Calculated properties

C4H3KN2O4 (C2/c) / r2SCAN+rVV10 / calculated band gap Eg 3.22 eV